Formula, Symmetry, System, Method, Remark, Result
Hf5VC4, #164, -, GGA-PBEsol, -, "near-Fermi-level density of states (DOS, window half-width ≈ 0.2 eV) 0.311 states/eV per atom"
Cd2Bi, #191, in the unit cell of In2Bi, GGA-PBE, doubtful, "near-Fermi-level density of states (DOS, window half-width ≈ 0.2 eV) 0.580 states/eV per atom"
YBaCuFeO5, P4mm, -, rSCAN, -, "near-Fermi-level density of states (DOS, window half-width ≈ 0.2 eV) 0.106 states/eV per atom; degree of spin polarisation around E_F 22.64 %; maximum spin magnetic moment on a single atom 3.598 Bohr magnetons"
TaWSe4, -, "sheet, on the lattice of TaWS4", GGA-PBEsol, -, "near-Fermi-level density of states (DOS, window half-width ≈ 0.2 eV) 0.663 states/eV per atom"